Calculations on NaLiAg2Cl4 (Pmm2) with r2SCAN yield a reciprocal of the direction-averaged inverse hole effective mass of 1.226 m0.
With PBE, we obtain for a (001) slab of RuO2 (ruthenium dioxide) (P42/mnm) (7.8 Å thick film) a surface formation energy of 1.7 J m⁻².